r2SCAN predicts that tetragonal Ba-Pt-Al compound BaPt2Al2 (I4/mmm) has a ρ_0λ along c of 32.91 10⁻¹⁶ Ω m².

r2SCAN gives cubic InGeSb (P213) a calculated E_gap of 0.00 eV.